Simulation summary

We ran r²SCAN on Ca3MgZn [Pm-3m] and found that its volume magnetization μ_0M is 0.050 T and its spin polarization at E_F is -15 %.

When MnPd6Bi [P4/mmm] is calculated with r²SCAN, the volume magnetization μ_0M is 0.44 T and the spin polarization at E_F is -19 %.

We ran r²SCAN on LiAc2RhO6 [C2/m] and found that its volume magnetization μ_0M is 0.19 T and its spin polarization at E_F is -100 %.

When Cu2PuCl8 [P-1] is calculated with r²SCAN+rVV10, the volume magnetization μ_0M is 0.086 T.

We ran r²SCAN on Fe15Rh [Pm-3m] and found that its volume magnetization μ_0M is 2.51 T and its spin polarization at E_F is -65 %.

We ran r²SCAN+U+rVV10 on CaAgMoCl6 [P-31c] and found that its volume magnetization μ_0M is 0.16 T.

We ran r²SCAN+U on W2(HPO4)3(PO4) [P1] and found that its volume magnetization μ_0M is 0.12 T.

We ran r²SCAN+rVV10 on Cs2Ce2US6 [C2/m] and found that its volume magnetization μ_0M is 0.13 T.